Calculated properties

HSE06@PBE run on InTe, sheet, on the lattice of InSe finished: ionization energy = 5.10 eV
HSE03 run on Bi2SSeTe, isolated sheet, under an in-plane biaxial strain of -0.75% (remark: doubtful) finished: ionization energy = 6.17 eV
DFT (LDA) run on GeBi2STe3, isolated sheet (remark: doubtful) finished: ionization energy = 5.48 eV
PBE+D3(BJ) run on lead(II) oxide, isolated sheet finished: ionization energy = 4.75 eV
DFT-PBEsol run on Sb2SeTe2, isolated sheet (remark: doubtful) finished: ionization energy = 5.46 eV
HSE03 run on Zr3Se5S, isolated sheet finished: ionization energy = 6.13 eV
PBE0@PBE run on BiSbTe3, isolated sheet, under an in-plane biaxial strain of +0.8% (remark: doubtful) finished: ionization energy = 5.64 eV
HSE03 run on TiSn2S6, isolated sheet finished: ionization energy = 6.82 eV